According to r2SCAN+rVV10, the ligand transfer F* + HCl → Cl* + HF, which hands Cl to a top Sc atom (originally bonded to 5 F) on fivefold-coordinated site on ScF$_3$(100) (periodic surface cell, 1.62 nm² in area) (remark: the saddle covers only a later part of the step; the saddle may be that of another motion) has a chlorine-scandium distance in the transition-state geometry, for the bond that forms of 2.53 Å, a hydrogen-fluorine distance in the transition-state geometry, for the bond that forms of 0.93 Å, a r(H-Cl) at the TS, bond broken of 3.40 Å, a r(F-Sc) at the TS, bond broken of 2.37 Å and a lower-bound estimate of the imaginary harmonic frequency at the transition state of 220 cm-1.